r2SCAN-D4//ωB97X-D3(BJ) gives the gas-phase dissociation AuMe3 → AuMe2 + CH3 (remark: not checked against measurements) a bond cleavage energy at 0 K of 1.56 eV.

PBE0-D3(BJ)//ωB97X-D3(BJ) predicts that the gas-phase dissociation ZnEt2(NCMe) → ZnEt(NCMe) + C2H5 (NCMe: acetonitrile) (remark: not checked against measurements) has a bond cleavage energy at 0 K of 2.65 eV.

B2GP-PLYP-D3(BJ)//ωB97X-D3(BJ) gives the splitting of a free Ta(O)H molecule into neutral TaO and H fragments (remark: not checked against measurements; a ground state's spin is unsure) a bond cleavage energy at 0 K of 2.39 eV.

r2SCAN-D4//ωB97X-D3(BJ) predicts that the dissociation of gaseous Co(SiH3)(CO)2 into Co(CO)2 and SiH3 (remark: not checked against measurements; the double hybrid and the other functionals disagree; a ground state's spin is unsure) has a bond cleavage energy at 0 K of 1.80 eV.

B2GP-PLYP-D3(BJ)//ωB97X-D3(BJ) gives the gas-phase dissociation ZnEt2(OH2) → ZnEt2 + H2O (remark: not checked against measurements) a bond cleavage energy at 0 K of 0.20 eV.

B2GP-PLYP-D3(BJ)//ωB97X-D3(BJ) gives the gas-phase dissociation Rh(C5Me5)(cod) → Rh(cod) + C5Me5 (cod: 1,5-cyclooctadiene) (remark: not checked against measurements) a bond cleavage energy at 0 K of 4.46 eV.

r2SCAN-D4//ωB97X-D3(BJ) gives the splitting of a free NiHCl molecule into neutral NiH and Cl fragments (remark: not checked against measurements) a bond cleavage energy at 0 K of 3.70 eV.

B2GP-PLYP-D3(BJ)//ωB97X-D3(BJ) gives the gas-phase dissociation Et2O → OEt + C2H5 (parent molecule: diethyl ether) (remark: not checked against measurements; a structure keeps a stray imaginary mode) a bond cleavage energy at 0 K of 3.50 eV.

r2SCAN-D4//ωB97X-D3(BJ) gives the splitting of a free TaO2F molecule into neutral TaO2 and F fragments (remark: not checked against measurements) a bond cleavage energy at 0 K of 5.98 eV.

CCSD(T)//ωB97X-D3(BJ) predicts that the gas-phase dissociation AlH(iBu) → AlH + iBu (remark: not checked against measurements) has a bond cleavage energy at 0 K of 1.76 eV.

ωB97M-V//ωB97X-D3(BJ) gives the gas-phase dissociation Ni(CO)3(NCMe) → Ni(CO)2(NCMe) + CO (NCMe: acetonitrile) (remark: not checked against measurements) a bond cleavage energy at 0 K of 0.90 eV.

PBE0-D3(BJ)//ωB97X-D3(BJ) predicts that the dissociation of gaseous AlH2(NH2) into AlH2 and NH2 (remark: not checked against measurements) has a bond cleavage energy at 0 K of 4.45 eV.

ωB97M-V//ωB97X-D3(BJ) predicts that the dissociation of gaseous Ta(SiCl3)Cl4 into TaCl4 and SiCl3 (remark: not checked against measurements) has a bond cleavage energy at 0 K of 1.92 eV.

r2SCAN-D4//ωB97X-D3(BJ) predicts that the gas-phase dissociation ReO2F3 → ReOF3 + O (remark: not checked against measurements) has a bond cleavage energy at 0 K of 6.16 eV.

r2SCAN-D4//ωB97X-D3(BJ) gives the splitting of a free SnH3(SH) molecule into neutral SnH2(SH) and H fragments (remark: not checked against measurements) a bond cleavage energy at 0 K of 2.95 eV.

B2GP-PLYP-D3(BJ)//ωB97X-D3(BJ) gives the splitting of a free CuFCl molecule into neutral CuF and Cl fragments (remark: not checked against measurements) a bond cleavage energy at 0 K of 2.36 eV.

ωB97M-V//ωB97X-D3(BJ) gives the gas-phase dissociation CuCp(OH2) → Cu(OH2) + Cp (remark: not checked against measurements) a bond cleavage energy at 0 K of 3.01 eV.

r2SCAN-D4//ωB97X-D3(BJ) gives the gas-phase dissociation MoCl4(NEtMe) → MoCl3(NEtMe) + Cl (remark: not checked against measurements) a bond cleavage energy at 0 K of 2.56 eV.

B2GP-PLYP-D3(BJ)//ωB97X-D3(BJ) gives the gas-phase dissociation Pt(PF3)4 → Pt(PF3)3 + PF3 (remark: not checked against measurements) a bond cleavage energy at 0 K of 1.40 eV.

ωB97M-V//ωB97X-D3(BJ) predicts that the gas-phase dissociation Si(nPr)(OMe)2 → Si(OMe)2 + nPr (remark: not checked against measurements) has a bond cleavage energy at 0 K of 1.41 eV.

B2GP-PLYP-D3(BJ)//ωB97X-D3(BJ) gives the splitting of a free SeCl3 molecule into neutral SeCl2 and Cl fragments (remark: not checked against measurements) a bond cleavage energy at 0 K of 1.06 eV.

r2SCAN-D4//ωB97X-D3(BJ) predicts that the gas-phase dissociation CI2 → CI + I (remark: not checked against measurements) has a bond cleavage energy at 0 K of 2.14 eV.

PBE0-D3(BJ)//ωB97X-D3(BJ) gives the gas-phase dissociation Ti(NH2)2 → Ti(NH2) + NH2 (remark: not checked against measurements) a bond cleavage energy at 0 K of 3.93 eV.

r2SCAN-D4//ωB97X-D3(BJ) predicts that the dissociation of gaseous As(OH)2 into As(OH) and OH (remark: not checked against measurements) has a bond cleavage energy at 0 K of 3.48 eV.